Computed values

[r2SCAN+rVV10] Ba2SnS4 [#14], (1 0 -1) surface: surface formation energy = 0.47 J/m^2
[r2SCAN] Ni2PdPt2 [#166], (0001) surface: surface formation energy = 1.11 J/m^2
[r2SCAN] Tl6WO12 [#148], (01-12) surface: surface formation energy = 0.69 J/m^2
[r2SCAN] Fe5Co2Al [Pmma], (001) surface: surface formation energy = 1.79 J/m^2
[r2SCAN] Ti3Mo2Tc2 [#166], (10-10) surface: surface formation energy = 2.95 J/m^2
[r2SCAN+U] Ba4Mn4CrO4(SO4)7 [#143], (10-10) surface: surface formation energy = 0.58 J/m^2
[r2SCAN] Mg12Zn3AlSe16 [#160], (01-12) surface: surface formation energy = 0.49 J/m^2
[r2SCAN] B8O [#160], (0001) surface (remark: may be polar): surface formation energy = 3.43 J/m^2